Simulation summary

DFT-HSE06 run on Si vacancy near the interface of nitrided SiO₂ on the polar faces of 4H-SiC, 1.3 Å into the 4H-SiC from interface 2, the C face, (000-1), of 4H-SiC against nitrided SiO2, at a site bonded to 2 C + 2 N (remark: one site in one model; includes a wider rearrangement of the stack; this method missed its lab check) finished: vertical charge transition level (charge 0 to -1) above the valence-band maximum of 4H-SiC = 2.88 eV, reorganization energy in the final charge state, q = 0 → -1 = 0.68 eV, vertical charge transition level (charge -1 to 0) above the valence-band maximum of 4H-SiC = 1.49 eV, reorganization energy in the final charge state, q = -1 → 0 = 0.71 eV, mass-weighted displacement ΔQ between charge states 0 and -1 = 1.3 amu^½ Å